DFT results

We ran PBE0-D3(BJ)//ωB97X-D3(BJ) on the gas-phase dissociative electron attachment e⁻ + SnMe3(NHtBu) → SnMe3⁻ + NHtBu (remark: not checked against measurements) and found that its thermochemical onset at 0 K is 1.44 eV.

When the gas-phase dissociative ionization e⁻ + H3PO4 → HOPO2OH + H⁺ + 2 e⁻ (parent molecule: phosphoric acid) is calculated with CCSD(T)//ωB97X-D3(BJ) (remark: not checked against measurements), the thermochemical onset at 0 K is 18.51 eV.

We ran r2SCAN-D4//ωB97X-D3(BJ) on the gas-phase ion-pair formation e⁻ + InMe2(iPr) → InMe(iPr)⁺ + CH3⁻ + e⁻ (remark: not checked against measurements) and found that its thermochemical onset at 0 K is 8.24 eV.

When electron-impact cracking of CuF$_{2}$ gas to CuF⁺ + F + 2e⁻ is calculated with B2GP-PLYP-D3(BJ)//ωB97X-D3(BJ) (remark: not checked against measurements), the thermochemical onset at 0 K is 14.25 eV.

We ran ωB97M-V//ωB97X-D3(BJ) on the gas-phase ion-pair formation e⁻ + CH2FCHF2 → CHF2⁻ + CH2F⁺ + e⁻ (parent molecule: 1,1,2-trifluoroethane) (remark: not checked against measurements) and found that its thermochemical onset at 0 K is 12.20 eV.

We ran r2SCAN-D4//ωB97X-D3(BJ) on the gas-phase dissociative electron attachment e⁻ + Mg(NH2)(NEt2) → Mg(NEt2) + NH2⁻ (remark: not checked against measurements) and found that its thermochemical onset at 0 K is 2.85 eV.

When electron-impact ion-pair formation from gas-phase Ga(NH$_{3}$) giving NH$_{3}$⁺ + Ga⁻ is calculated with PBE0-D3(BJ)//ωB97X-D3(BJ) (remark: not checked against measurements; an atom's spin-orbit lowering may be too small), the thermochemical onset at 0 K is 10.09 eV.

When the gas-phase dissociative ionization e⁻ + IrHF2 → IrF2⁺ + H + 2 e⁻ is calculated with r2SCAN-D4//ωB97X-D3(BJ) (remark: not checked against measurements), the thermochemical onset at 0 K is 13.26 eV.

When the Cl⁻ + MoO$_{2}$⁺ ion-pair channel of gas-phase MoO$_{2}$Cl under electron impact is calculated with ωB97M-V//ωB97X-D3(BJ) (remark: not checked against measurements), the thermochemical onset at 0 K is 9.58 eV.

We ran r2SCAN-D4//ωB97X-D3(BJ) on the gas-phase dissociative electron attachment e⁻ + InH2Cl → InH2 + Cl⁻ (remark: not checked against measurements) and found that its thermochemical onset at 0 K is 0.60 eV.

When the F-loss channel forming NiO⁻ in DEA to gaseous NiOF is calculated with r2SCAN-D4//ωB97X-D3(BJ) (remark: not checked against measurements; a ground state's spin is unsure), the thermochemical onset at 0 K is 3.23 eV.

We ran B2GP-PLYP-D3(BJ)//ωB97X-D3(BJ) on the dissociative attachment process e + BHCl$_{2}$ → H⁻ + BCl$_{2}$ in the gas phase (remark: not checked against measurements) and found that its thermochemical onset at 0 K is 3.87 eV.

We ran ωB97M-V//ωB97X-D3(BJ) on the gas-phase ion-pair formation e⁻ + InMe(OSiH3) → InMe⁺ + SiH3O⁻ + e⁻ (remark: not checked against measurements) and found that its thermochemical onset at 0 K is 6.96 eV.

We ran B2GP-PLYP-D3(BJ)//ωB97X-D3(BJ) on the gas-phase ion-pair formation e⁻ + LaCl3(NHMe2) → LaCl2(NHMe2)⁺ + Cl⁻ + e⁻ (remark: not checked against measurements) and found that its thermochemical onset at 0 K is 7.18 eV.

We ran PBE0-D3(BJ)//ωB97X-D3(BJ) on the gas-phase dissociative ionization e⁻ + SiMe(vinyl) → Si(vinyl) + CH3⁺ + 2 e⁻ (remark: not checked against measurements) and found that its thermochemical onset at 0 K is 13.03 eV.

We ran PBE0-D3(BJ)//ωB97X-D3(BJ) on the gas-phase dissociative electron attachment e⁻ + ZnMe(NEtMe) → ZnMe + NEtMe⁻ (remark: not checked against measurements) and found that its thermochemical onset at 0 K is 2.35 eV.

We ran ωB97M-V//ωB97X-D3(BJ) on the gas-phase dissociative ionization e⁻ + GeMe3F → GeMe3⁺ + F + 2 e⁻ (remark: not checked against measurements) and found that its thermochemical onset at 0 K is 12.00 eV.

When the H⁻ + SiBrI⁺ ion-pair channel of gas-phase SiHBrI under electron impact is calculated with ωB97M-V//ωB97X-D3(BJ) (remark: not checked against measurements), the thermochemical onset at 0 K is 10.18 eV.

We ran ωB97M-V//ωB97X-D3(BJ) on the gas-phase dissociative ionization e⁻ + SiH3(dmp) → SiH2(dmp) + H⁺ + 2 e⁻ (dmp: 3-dimethylaminopropyl) (remark: not checked against measurements) and found that its thermochemical onset at 0 K is 17.33 eV.

We ran B2GP-PLYP-D3(BJ)//ωB97X-D3(BJ) on the BH$_{3}$⁺ + H$_{2}$O + 2e⁻ channel in electron ionization of gas-phase BH$_{3}$(OH$_{2}$) (remark: not checked against measurements) and found that its thermochemical onset at 0 K is 12.26 eV.

When electron-impact cracking of C$_{2}$F$_{3}$Br gas to C$_{2}$F$_{3}$⁺ + Br + 2e⁻ (parent molecule: bromotrifluoroethylene) is calculated with CCSD(T)//ωB97X-D3(BJ) (remark: a ground state's spin is unsure), the thermochemical onset at 0 K is 13.57 eV.

We ran B2GP-PLYP-D3(BJ)//ωB97X-D3(BJ) on the gas-phase dissociative electron attachment e⁻ + Al(NMe3) → Al⁻ + NMe3 (remark: not checked against measurements) and found that its thermochemical onset at 0 K is 0.34 eV.

We ran PBE0-D3(BJ)//ωB97X-D3(BJ) on the gas-phase dissociative electron attachment e⁻ + InMe2(NSi2H6) → InMe2 + NSi2H6⁻ (remark: not checked against measurements) and found that its thermochemical onset at 0 K is 0.70 eV.

We ran PBE0-D3(BJ)//ωB97X-D3(BJ) on the gas-phase ion-pair formation e⁻ + Mo(NtBu)2(OH) → Mo(NtBu)2⁺ + OH⁻ + e⁻ (remark: not checked against measurements) and found that its thermochemical onset at 0 K is 9.28 eV.